DFT results

[r²SCAN+rVV10] Br6 Eu2 Sn1 [P-3m1, No. 164]: quadrupole splitting of ¹¹⁹Sn = 0.05 mm/s
[r²SCAN+rVV10] Ca1 Cl6 Eu1 Sn1 [P3m1, No. 156]: quadrupole splitting of ¹¹⁹Sn = 0.04 mm/s
[r²SCAN+rVV10] Cs2 O3 Sn2 [I2₁3, No. 199]: quadrupole splitting of ¹¹⁹Sn = 1.74 mm/s
[r²SCAN+rVV10] Li2SnF4 [C2/m]: quadrupole splitting of ¹¹⁹Sn = 3.45 mm/s
[r²SCAN+rVV10] Be1 F5 Li1 Sn1 [C2/m, No. 12]: quadrupole splitting of ¹¹⁹Sn = 3.72 mm/s
[r²SCAN+rVV10] Gd2 I4 Se2 Sn1 [P-3m1, No. 164]: quadrupole splitting of ¹¹⁹Sn = 0.10 mm/s
[r²SCAN+rVV10] O5 S1 Sn1 [C2/c, No. 15]: quadrupole splitting of ¹¹⁹Sn = 2.80 mm/s